Cu2Co2PtNi (P4/mmm), -1% biaxial strain in the (001) plane; r2SCAN meta-GGA; magnetic moment per atom: 0.7 μ_B/atom